Calculations on BaYSe2F in P4/mmm with r2SCAN+rVV10 and r2SCAN yield an averaged LO-phonon energy E<sub>LO</sub> of 23 meV.
Calculations on rhombohedral BaC<sub>4</sub>Mg<sub>3</sub>O<sub>12</sub> in R32 with hybrid DFT (HSE06) yield an electronic part of the relative permittivity (ε<sub>el</sub>) of 2.63, a RI of 1.62, a birefringence magnitude of 0.153, a reflectivity below the band gap of 0.056 and an electronic polarizability of 18.3 Å³ per formula unit.